Task: estimate the r2SCAN+rVV10 result for RbAu<sub>2</sub> (No. 51).
Answer: magnetic moment per atom 0.00 μ_B/atom

Task: estimate the r2SCAN+rVV10 result for RbAlS<sub>2</sub> (No. 140).
Answer: magnetic moment per atom 0.00 μ_B/atom

Q: What does r²SCAN give for Zr<sub>3</sub>AsSe<sub>3</sub> (No. 156) (remark: the magnetic order is undecided)?
A: The magnetic moment per atom is 0.00 μ_B/atom.

Task: estimate the HSE06 result for CsNbN<sub>2</sub> (No. 227).
Answer: magnetic moment per atom 0.00 μ_B/atom

Task: estimate the r2SCAN+rVV10 result for LiAgHgI4 (I-4).
Answer: magnetic moment per atom 0.00 μ_B/atom

Q: What does r²SCAN give for RaAcTl<sub>2</sub> (No. 225)?
A: The magnetic moment per atom is 0.00 μ_B/atom.

Task: estimate the r²SCAN result for PdB (No. 198).
Answer: magnetic moment per atom 0.00 μ_B/atom

Q: What does r²SCAN give for RbScPb (No. 129)?
A: The magnetic moment per atom is 0.00 μ_B/atom.

Q: What does r²SCAN give for SnSbTe (No. 164)?
A: The magnetic moment per atom is 0.00 μ_B/atom.

Q: What does vdW-DF-cx give for Ge<sub>5</sub>Te<sub>4</sub>I<sub>2</sub> (No. 164)?
A: The magnetic moment per atom is 0.00 μ_B/atom.

Q: What does r²SCAN give for rock-salt HfN (Fm-3m)?
A: The magnetic moment per atom is 0.00 μ_B/atom.

Q: What does rev-vdW-DF2 give for NbI<sub>2</sub>Cl<sub>3</sub> (No. 59)?
A: The magnetic moment per atom is 0.00 μ_B/atom.

Task: estimate the r²SCAN result for Mg<sub>2</sub>GaSbO<sub>6</sub> (No. 146).
Answer: magnetic moment per atom 0.00 μ_B/atom

Task: estimate the r2SCAN+rVV10 result for Cs<sub>2</sub>InCl<sub>4</sub> (No. 12).
Answer: magnetic moment per atom 0.00 μ_B/atom

Task: estimate the PBE result for Zr<sub>2</sub>TiIn (No. 123).
Answer: magnetic moment per atom 0.00 μ_B/atom

Task: estimate the r2SCAN+rVV10 result for Pa<sub>2</sub>CS<sub>3</sub> (No. 72).
Answer: magnetic moment per atom 0.00 μ_B/atom

Q: What does r2SCAN+rVV10 give for HfS2 (Pa-3)?
A: The magnetic moment per atom is 0.00 μ_B/atom.

Q: What does r²SCAN give for Ba2Y5Mg6 (I4/mmm) (remark: the magnetic order is undecided)?
A: The magnetic moment per atom is 0.04 μ_B/atom.

Task: estimate the r2SCAN+rVV10 result for Na2MgSnTe4 (I-42m).
Answer: magnetic moment per atom 0.00 μ_B/atom

Q: What does PBE give for Li<sub>2</sub>MgIrSi (No. 160)?
A: The magnetic moment per atom is 0.00 μ_B/atom.

Task: estimate the r2SCAN+rVV10 result for AcRhBi (F-43m).
Answer: magnetic moment per atom 0.26 μ_B/atom

Q: What does r²SCAN give for FeSi-type RhSn?
A: The magnetic moment per atom is 0.00 μ_B/atom.

Q: What does r²SCAN give for KHf<sub>3</sub>N<sub>4</sub> (No. 160)?
A: The magnetic moment per atom is 0.00 μ_B/atom.

Q: What does r²SCAN give for CaNiZnSi<sub>2</sub> (No. 119)?
A: The magnetic moment per atom is 0.00 μ_B/atom.